Q: What does RPBE//rev-vdW-DF2 give for the reaction BH2I* → BH2* + I* on Mo(321) (remark: not checked against measurements)?
A: The ΔE_r (each adsorbed species calculated separately) is -1.48 eV.

Task: estimate the rev-vdW-DF2 result for the reaction CH3C(CH2)C(CH3)CH3* → dmbd* + H* on Ru(10-15) (dmbd: 2,3-dimethylbutadiene) (remark: not checked against measurements).
Answer: ΔE_r (each adsorbed species calculated separately) -0.60 eV

Q: What does HSE06-D3(BJ)//r²SCAN+rVV10 give for the reaction O-H* + Hf(NMe2)4 → O-Hf(NMe2)3* + HNMe2 (Hf(NMe2)4 = tetrakis(dimethylamido)hafnium) at a full inhibitor layer of acetic acid (bound by AcOH + OH* → C2H3O2* + H2O; 3.4 per nm²) on amorphous SiO2 with 4.1 OH per nm² (1.45 nm² cell) (remark: not checked against measurements; one patch of a glass that a learned potential made; the slab has a lower form)?
A: The reaction energy to the adsorbed products, relative to the separated reactants is -1.06 eV and the overall energy change of reaction from isolated reactants to isolated products is -0.98 eV.